Simulation summary

Calculations on cadmium monoxide (No. 156) with HSE06 yield a computed bandgap energy of 0.83 eV. Experimentally, CdO (Fm-3m) has an optical gap of 2.5 eV. Calculations on BeCd3SeTe3 (Cm) (on the lattice of BeZn3SeTe3) with DD-PBE0 yield a computed bandgap energy of 1.86 eV.